Calculated properties

RPBE//rev-vdW-DF2 run on O atom transfer from adsorbed RuO3 to the Al-terminated RuAl(100) surface, leaving RuO2* finished: activation barrier from the adsorbed reactant = 0.32 eV, energy of the transition state relative to the gas-phase reactant = -5.01 eV
rev-vdW-DF2 run on SiBr3I adsorbed on the Si-terminated (10-11) surface of hexagonal MoSi2 finished: longest Br-Si bond length within the adsorbate = 2.22 Å, Si-I bond length within the adsorbate = 2.46 Å
CCSD(T)//ωB97X-D3(BJ) run on gas-phase dissociative ionization e⁻ + HNEt2 → NHEt⁺ (rearranged) + C2H5 + 2 e⁻, parent molecule: diethylamine finished: thermochemical threshold energy at 0 K = 8.82 eV
r2SCAN+rVV10 run on wurtzite GaN with Sc on 33.3% of the cation sites, with the dopants confined to every second basal plane, stress-free, Ga32Sc16N48 cell (remark: not checked against measurements) finished: longitudinal sound speed along c at open circuit = 7.37 km/s
scalar-relativistic MP2 run on neutral Cl atom interacting with a neutral Au atom in vacuum, lowest electronic state found, relative to the separate atoms (remark: not checked against measurements) finished: interaction energy (0.45 Å apart) = 2586.7 eV, interaction energy (0.5 Å apart) = 1873.5 eV, interaction energy (0.6 Å apart) = 1050.5 eV, interaction energy (0.8 Å apart) = 373.2 eV, interaction energy (0.9 Å apart) = 224.7 eV, interaction energy (1 Å apart) = 137.7 eV
B3LYP-D4/C-PCM with no outer waters run on [AuCl(H2O)](aq), linear, singlet finished: O-H bond length of the most positive H = 0.974 Å, zero-point energy = 67.8 kJ/mol, coordination number of Au = 2
B3LYP-D4/C-PCM run on second transition state of In-N bond breaking during aqueous etching of InN with HF (modeled by the In(OH)2(H2O)-NH2 cluster), 3 further explicit waters, etchant at 1 mol/L, a path on which the metal first binds the new group; at this point: In-N breaks finished: In-N distance (bond to the leaving group) = 3.162 Å, magnitude of the imaginary frequency = 113 cm-1
transition-state theory on rev-vdW-DF2//r2SCAN+rVV10 run on clean TiN (100) facet, reaction [C4H9S]* + MoCl5 → Cl* + [C4H9S]MoCl4* at a full inhibitor layer of butanethiol (bound by BuSH → C4H9S* + ½ H2; 5.6 per nm²), 1.78 nm² cell, gas at 10 Pa (remark: not checked against measurements; from a constrained structure, not a true saddle; in the adsorbed product the ligand only bridges to the surface; other bonds change too; the reference layer relaxed to a lower form; the top may be a constrained point on the way into the layer; with estimated vibrations) finished: log10 of the reverse rate constant in s⁻¹ (400 °C) = 7.9
r2SCAN+rVV10 run on B(NMe2)3 adsorbed on bare Cu(111), coverage 1.14 per nm², intact (remark: this method missed its lab check) finished: adsorption energy (negative if bound) = -1.00 eV
harmonic transition-state theory on rev-vdW-DF2 run on Cl atom transfer from adsorbed SiCl2I to the Si-terminated TaSi2(10-12) surface, leaving SiClI* (remark: this method missed its lab check on barriers) finished: log10 of the forward rate constant in s⁻¹ (200 °C) = 9.6, log10 of the forward rate constant in s⁻¹ (300 °C) = 10.1, log10 of the forward rate constant in s⁻¹ (400 °C) = 10.4, log10 of the backward rate constant in s⁻¹ (300 °C, per site at unit coverages) = 9.0
GGA-PBEsol run on clean Mo(110) surface, band of the up-and-down vibration of H bonded to three Mo (mixed with the in-plane vibration of H bonded to three Mo; one mode per cell) at the reacting site after the step EtSH → SEt* + H* (EtSH dissociates at a bond to H), 1.1 nm² cell (remark: such values missed their lab check in r2SCAN+rVV10; the product may have lower forms) finished: harmonic wavenumber = 1241 cm-1
DD-PBE0 run on V_O defect in amorphous In-Ga-Zn oxide, In/Ga/Zn = 1/1/4, 156-atom sample no. 1, Fermi level at the conduction band minimum, against ½O2 (remark: a learned potential made the glass; not checked against measurements) finished: lowest formation energy plus long-range migration barrier (charge +2) = 4.70 eV
r2SCAN meta-GGA run on Mn substituting for Cu at the metastable form of the Σ5 (310)[001] symmetric tilt grain boundary in θ-CuAl2, one solute atom per 0.91 nm² (remark: not checked against measurements) finished: Rice-Wang change in the work of separation per solute atom (negative if embrittling) (solute at its most stable site on either fracture surface) = 0.08 eV, change in the work of separation per area (solute at its most stable site on either fracture surface) = 0.01 J/m², free-surface segregation energy from a substitutional site in bulk CuAl2 (negative if bound) (solute at its most stable site on either fracture surface) = -0.09 eV
r2SCAN meta-GGA run on interstitial H in amorphous In-Ga-Zn oxide (In:Ga:Zn = 1:3:6), charge -1, with H bonded to Zn at 1.64 Å, Zn at 1.70 Å, and 2.42 Å from the nearest O (remark: a learned potential made the glass; this method's wavenumbers just missed their lab check) finished: highest harmonic wavenumber of H = 1459 cm-1, Bader charge of H = -0.41 e
r2SCAN meta-GGA run on In-Ga-Zn oxide (amorphous, 4:1:1 metal atomic ratio), In atom (bonded to 5 O; 2.56 Å from the defect) at interstitial H (charge -1; as H on metal; nearest metals In at 1.9 Å, In at 2.2 Å, In at 2.5 Å, In at 2.6 Å and Zn at 3.2 Å) (remark: such values missed their lab check, which had only other elements; a learned potential made the glass; usually not the lowest form at this charge; includes a lasting rearrangement of the glass; the sign means little, as η is near 1) finished: quadrupole coupling C_Q of ¹¹⁵In = -264 MHz, field-gradient asymmetry η = 0.96
a collision-limit estimate on ωB97M-V//PBE0-D3(BJ) run on gas-phase reaction GaF3(NHMe2) → GaF3 + HNMe2 (remark: not checked against measurements) finished: log10 of an upper bound on the high-pressure rate constant in s⁻¹ (200 °C) = -1.3, log10 of an upper bound on the high-pressure rate constant in s⁻¹ (300 °C) = 2.1, log10 of an upper bound on the high-pressure rate constant in s⁻¹ (400 °C) = 4.4
rev-vdW-DF2 run on an adlayer of BH on Rh(211), 1.07 nm² cell (remark: lies above a mixture of thinner and denser layers in rev-vdW-DF2) finished: mean formation energy per adsorbate (15.0 per nm², against BH3(g) and H2(g)) = -1.89 eV
r2SCAN meta-GGA run on interstitial H atom close to the interface of HfO2/SiO2 with Si0.75Ge0.25(001) pseudomorphically strained to Si, 6.6 Å into the Si0.75Ge0.25 from interface 4, the lower (001) face of Si0.75Ge0.25 against SiO2, bonded to 2 Si at charge +1, bonded to 1 Si at charge -1, Fermi level at the VBM of Si0.75Ge0.25, against H2 molecules (remark: one site in one model; not checked against measurements) finished: formation energy (charge +1) = 1.24 eV, formation energy (charge 0) = 1.66 eV, formation energy (charge -1) = 1.83 eV
r2SCAN meta-GGA run on Al-Ta co-doped m-HfO2 (P21/c), 6.25 cat% Al and 6.25 cat% Ta, clamped to the polar phase's (001) plane at -2% biaxial strain, in its own lowest orientation, one quasi-random Hf28Al2Ta2O64 cell (remark: not checked against measurements) finished: shortest edge of the pseudocubic cell = 4.891 Å, middle edge of the pseudocubic cell = 5.151 Å, longest edge of the pseudocubic cell = 5.332 Å
ωB97X-D3(BJ) run on bimolecular gas-phase abstraction step OH + AlH(CH3)2 → H2O + AlH(CH2)(CH3) finished: C-H distance (reacting bond in the first reactant) = 1.11 Å, C-H Mayer bond order (reacting bond in the first reactant) = 0.93, Hirshfeld charge on the Al in the first reactant = 0.55 e, Hirshfeld charge on the C at the reaction site in the first reactant = -0.32 e
ωB97M-V/SMD//B3LYP-D4 run on Ta–O bond cleavage in TaO(OH)2-OTaO(OH)2 (a cluster model of Ta2O5) by H3PO4 in aqueous solution, 3 further explicit waters, etchant at 1 mol/L, a path on which the metal first binds the new group (remark: this method missed its lab check; includes the metal's uptake of water; the metal may hold too few waters; forms with a further bridge, which can be much lower, were left out) finished: electronic energy of the reactant complex relative to the separated reactants = -165.4 kJ/mol, electronic energy of the first transition state relative to the separated reactants (Ta-O forms) = -142.1 kJ/mol, electronic energy of the first intermediate relative to the separated reactants (with the bond whole and a new group other than water on the metal) = -194.5 kJ/mol, electronic energy of the second transition state relative to the separated reactants (2 H transfers) = -143.7 kJ/mol, electronic energy of the second intermediate relative to the separated reactants (with the bond whole and a new group other than water on the metal) = -186.9 kJ/mol, electronic energy of the third transition state relative to the separated reactants (Ta-O breaks) = -157.3 kJ/mol
rev-vdW-DF2 with HSE06 band edges run on alpha-GeSe (Pnma), As on Se's site, with the pure elements as reservoirs (remark: not checked against measurements) finished: formation energy with Fermi level in mid gap = 0.89 eV, most stable charge with Fermi level in mid gap = -1 e
transition-state theory on r2SCAN+rVV10 run on amorphous SiO2 surface with an OH density of 4.1 nm⁻², tricarbonyl(trimethylenemethane)ruthenium adsorbed on a full inhibitor layer of 1,3-dimethylimidazol-2-ylidene (bound by IMe + H* → C5H9N2*; 0.7 per nm²), 1.45 nm² cell (remark: not checked against measurements; one patch of a glass that a learned potential made; the slab has a lower form; with estimated vibrations) finished: Arrhenius activation energy of molecular desorption (250 °C) = 0.60 eV, log10 of the prefactor of molecular desorption in s⁻¹ (250 °C) = 17.6, log10 of the rate constant of molecular desorption in s⁻¹ (150 °C) = 10.4, log10 of the rate constant of molecular desorption in s⁻¹ (250 °C) = 11.8, log10 of the rate constant of molecular desorption in s⁻¹ (350 °C) = 12.7
harmonic transition-state theory on rev-vdW-DF2 run on the reaction MoO2(NH2)Br2* → MoO2(NH)Br2* + H* on Mo/N-terminated β-Mo2N(001) (remark: this method missed its lab check on barriers) finished: log10 of the forward rate constant in s⁻¹ (200 °C) = -2.0, log10 of the forward rate constant in s⁻¹ (300 °C) = 0.7, log10 of the forward rate constant in s⁻¹ (400 °C) = 2.6, log10 of the backward rate constant in s⁻¹ (300 °C, per site at unit coverages) = 2.5
HISS run on hydrogen interstitial (H_i) in a-In-Ga-Zn-O with In:Ga:Zn = 1:2:1, 171-atom sample no. 1, Fermi level at the conduction band minimum, against ½H2 (remark: a learned potential made the glass; the activation energy is too high, to judge by measurements) finished: lowest formation energy plus long-range migration barrier (charge +1) = 0.86 eV
PBE0-D3(BJ)//ωB97X-D3(BJ) run on gas-phase ion-pair dissociation e⁻ + RuBr2(CO)2 → RuBr(CO)2⁺ + Br⁻ + e⁻ (remark: not checked against measurements) finished: thermochemical threshold energy at 0 K = 7.91 eV
r2SCAN+rVV10 run on amorphous Al2O3 surface with an OH density of 7.2 nm⁻², reaction [C2H3O2]* + Ru(EtCp)2 → EtCp* + [C2H3O2]Ru(EtCp)* (Ru(EtCp)2 = bis(ethylcyclopentadienyl)ruthenium) at a full inhibitor layer of acetic acid (bound by AcOH + OH* → C2H3O2* + H2O; 5.4 per nm²), 1.11 nm² cell (remark: not checked against measurements; crowded by its periodic images; from a constrained structure, not a true saddle; one patch of a glass that a learned potential made; the reference layer relaxed to a lower form; the slab has a lower form) finished: activation barrier (from the adsorbed state) = 5.18 eV
HSE06-D3//r2SCAN+rVV10 run on Si(nPr)(OMe)3 adsorbed on β-Si3N4(0001) with 6.0 F and 6.0 NH per nm², coverage 0.67 per nm², intact (remark: not checked against measurements) finished: adsorption energy (negative if bound) = -0.84 eV
B3LYP-D4/C-PCM run on first transition state in the aqueous cleavage of the In-O bond of In(OH)2(H2O)-OSn(OH)3 (a cluster model of an oxide of In, Ga, Zn or Sn, such as IGZO or ITO) by HF, 3 further explicit waters, etchant at 1 mol/L, a path on which the metal first binds the new group; at this point: In-F forms finished: In-O distance (bond to the leaving group) = 2.173 Å, magnitude of the imaginary frequency = 105 cm-1, In-F distance (forming bond) = 2.926 Å, angle between the forming bond and the bond to the leaving group = 98 degrees
r2SCAN ΔSCF on HSE06 geometries run on Al2O3/GaAs(001) stack (As-terminated substrate), As atom (bonded to 1 H at 1.52 Å, 2 Ga at 2.44 to 2.48 Å and 1 Al at 2.79 Å; 1.0 Å into the GaAs from the interface) in a stack (remark: atoms' shifts narrowly missed their lab check; one small model of the interface) finished: core-level As 3d binding-energy shift (relative to the mean line inside the GaAs) = -0.01 eV
GGA-PBEsol run on tetragonal BaZn2Sn2 (P4/nmm), r2SCAN structure finished: mean Fermi velocity = 9.90 ×10⁵ m/s
r2SCAN meta-GGA run on a-InZnO (In:Zn = 1:3), In atom (bonded to 5 O; 3.69 Å from the defect) at an O vacancy holding two H (charge 0; as two H on metals; the missing O was bonded to 1 In and 3 Zn; nearest metals Zn at 2.1 Å, Zn at 2.1 Å, Zn at 2.3 Å, In at 2.3 Å and Zn at 3.2 Å) (remark: such values missed their lab check, which had only other elements; a learned potential made the glass) finished: quadrupole coupling C_Q of ¹¹⁵In = 219 MHz, field-gradient asymmetry η = 0.84